Simulation summary

Compound & Space group & System & Method & Remark & Result & measured \\
\hline
SrNbO3 & R-3c & - & TPSS & - & calculated energy band gap 0.00 eV & - \\
BeCd₂Se₃ & No. 156 & - & GLLB-SC & - & calculated direct gap Eg,dir 1.897 eV & - \\
LiHfIrSn & No. 216 & - & LDA & - & volume 16.0 Å3/atom & - \\
CuMnAs & No. 129 & (001) plane strained biaxially by -2% & PBEsol+DMFT & not the ground state & calculated energy band gap 0.00 eV & - \\
Mn₃Ga & No. 225 & - & r2SCAN+rVV10 & not the ground state & density of electronic states g(E) within roughly 0.2 eV on either side of the Fermi level 0.917 states/eV per atom; Fermi-surface average of vF 3.444 10⁵ m/s; spin polarisation of the electronic states near the Fermi level -57.46 %; maximum spin magnetic moment on a single atom 3.856 Bohr magnetons & Mn3Ga (D0_22, I4/mmm): ordered moment 3.29 μB (for Mn, 2b site, total magnitude, tilted 21 deg from c-axis, neutron diffraction) \\
MnCoZn₄ & No. 123 & - & r2SCAN & doubtful: the cell isn't fully relaxed & density of electronic states g(E) within roughly 0.2 eV on either side of the Fermi level 0.407 states/eV per atom; spin polarisation of the electronic states near the Fermi level -35.62 %; maximum spin magnetic moment on a single atom 3.940 Bohr magnetons & - \\
AgZnSn & No. 216 & - & PET-OMAD-S (machine-learned potential) & without LO-TO splitting & ω_max(Γ) 156 cm-1 & - \\
TiSi2C3 & P3m1 & - & PBEsol+DMFT & - & maximum long-time d-shell magnetic moment in the paramagnetic phase 0.000 Bohr magnetons; highest instantaneous on-site magnetic moment of the d electrons 1.464 Bohr magnetons & - \\
NaGeO₆I & No. 149 & - & HSE06 & - & lowest optical-branch frequency at the BZ center (negative for an imaginary mode) 144.1 cm-1 & - \\
Mg₂TaO₃ & No. 12 & - & r2SCAN & - & volume 9.9 Å3/atom & - \\
Nb₂TiSiC₄ & No. 156 & under +3% shear between [11̄00] and [0001] & r2SCAN & - & lowest optical-branch frequency at the BZ center (negative for an imaginary mode) 85.86 cm-1 & - \\
BaSiP₂O₈ & No. 12 & under an applied pressure of 1.5 GPa & r2SCAN+D4 & without LO-TO splitting & ω_max(Γ) 1224 cm-1 & - \\